Si vacancy with added H near the interface of SiO2 on Si(001) (model 3), at a depth of 3.4 Å in the Si from interface 1 by DFT-HSE06 (remark: one site in one model; includes a wider rearrangement of the stack; not checked against measurements) => binding energy (positive if bound) relative to interstitial H 8.3 Å into the Si (Fermi level at the CBM of Si) 2.05 eV